| Formula | System | Theory | Remark | Solute-induced increase in specific grain boundary resistance [fΩ m²] | Areal resistance [fΩ m²] | Average probability of electron reflection [%] | Landauer–Büttiker conductance per unit area [×10¹⁵ S/m²] |
|---|---|---|---|---|---|---|---|
| F at the Σ3 (112)[1-10] symmetric tilt grain boundary (coherent twin) in bcc W | substituting for W, 1.36 solute atoms per nm² | LAK + Landauer transport | the same calculation in r2SCAN missed its lab check on pure metals' clean boundaries; may not be converged | 0.33 | 1.44 | 51.2 | 0.3565 |
| Cu-doped Σ9 (114)[11̄0] symmetric tilt grain boundary in fcc Ir | sitting substitutionally on Ir positions, solute excess counted as 0.8 solute atoms per nm² | r²SCAN + Landauer transport | this method missed its lab check on pure metals' clean boundaries; a lower structure may exist; may not be converged | 0.012 | 0.562 | 53.5 | 0.9510 |